Crystal  System  Method  Remark  Result
amorphous SiO2 with a free OH surface concentration of 1.4 × 10¹⁴ cm⁻²  one impact of a neutral 25 eV Kr atom, incident along the normal, aimed at a point 0.1 Å from the highest Si atom, on a line that passes 1.28 Å from O at the top and 1.96 Å from H 0.1 Å above the top, slab at 0 K  r2SCAN molecular dynamics  one trajectory, not a mean; a learned potential made the glass  maximum depth d_max of Kr below the topmost host atom (negative above it) -0.25 Å; shortest distance reached between the projectile and any hydrogen atom 2.19 Å; shortest distance reached between the projectile and any oxygen atom 2.07 Å; shortest distance reached between the projectile and any silicon atom 1.77 Å
bare Si(100), with buckled dimers (p(2×2))  one impact of a neutral 50 eV Kr atom, incident along the normal, on a line that passes 1.79 Å from Si at the top and 0.84 Å from Si 1.4 Å below the top, slab at 0 K  r2SCAN molecular dynamics  one trajectory, not a mean  maximum depth d_max of Kr below the topmost host atom (negative above it) 4.65 Å; shortest distance reached between the projectile and any silicon atom 1.74 Å; largest kinetic energy acquired by a recoiling Si atom of the target 10.05 eV